At the MACE-MPA-0 (machine-learned potential) level, LiBaPdH3 (lithium barium palladium hydride) (space group No. 194) shows an elastic stiffness constant C44 of 6.96 GPa, a highest Γ-point phonon frequency of the simulation cell of 1438 1/cm, a νH of 0.343, a polycrystalline longitudinal elastic wave velocity vl of 3.699 km s⁻¹, a shear sound speed (polycrystalline) of 1.809 km s⁻¹ and a Debye temperature derived from elastic moduli of 246.6 K.
At the MACE-MPA-0 (machine-learned potential) level, Pb3S2Se (space group P-3m1) shows an elastic stiffness constant C44 of 34.29 GPa, a νH of 0.287, a polycrystalline longitudinal elastic wave velocity vl of 3.243 km s⁻¹, a shear sound speed (polycrystalline) of 1.771 km s⁻¹ and a Debye temperature derived from elastic moduli of 193.1 K.
At the EAM (force field) level, intermetallic FeCoNi (space group No. 156) shows an elastic stiffness constant C44 of 48.60 GPa.
According to PET-OMAD-S+D3(BJ) (machine-learned potential), Cd5SSe2Te2 (space group No. 160) has an elastic stiffness constant C44 of 10.52 GPa, a νH of 0.382, a polycrystalline longitudinal elastic wave velocity vl of 3.459 km s⁻¹, a shear sound speed (polycrystalline) of 1.513 km s⁻¹ and a Debye temperature derived from elastic moduli of 166.1 K.
According to SevenNet-0 (machine-learned potential), InBi2GaO6 (indium bismuth gallium oxide) (space group No. 146) has an elastic stiffness constant C44 of 36.73 GPa, a highest Γ-point phonon frequency of the simulation cell of 603.5 1/cm, a mixing enthalpy with respect to R3 In3GaO6 and R3 Bi3GaO6 of -32.57 meV per atom, a νH of 0.326, a polycrystalline longitudinal elastic wave velocity vl of 4.152 km s⁻¹ and a shear sound speed (polycrystalline) of 2.110 km s⁻¹.
According to GFN1-xTB (tight binding), Co6PdPtSi8 (cobalt palladium platinum silicide) (space group No. 146) has an elastic stiffness constant C44 of 59.76 GPa, a highest Γ-point phonon frequency of the simulation cell of 385.4 1/cm and a mixing enthalpy with respect to R3 Co3PtSi4 and R3 Co3PdSi4 of -1.153 meV per atom.
At the SevenNet-l3i5 (machine-learned potential) level, YAlO3 (yttrium aluminum oxide) (space group No. 155) shows an elastic stiffness constant C44 of 67.39 GPa and a νH of 0.310.
At the GFN1-xTB (tight binding) level, AlGa2As3 (aluminum gallium arsenide) (space group No. 119) shows an elastic stiffness constant C44 of 35.09 GPa, a νH of 0.295, a polycrystalline longitudinal elastic wave velocity vl of 4.532 km s⁻¹, a shear sound speed (polycrystalline) of 2.445 km s⁻¹ and a Debye temperature derived from elastic moduli of 284.9 K.